Simulation summary

individual In atom on a free-standing 1H-WSe2 monolayer in which O occupies one Se site of the upper Se plane, adsorbed from below | r²SCAN+rVV10 (remark: the spin state depends on the k-mesh) | Hirshfeld moment of In 0.02 μB | net spin moment 1 μB
individual In atom on a free-standing 1H-MoS2 monolayer in which O occupies one S site of the upper S plane, at its adsorption site for approach from above | r²SCAN+rVV10 (remark: the spin state depends on the k-mesh) | Hirshfeld moment of In 0.00 μB | net spin moment 1 μB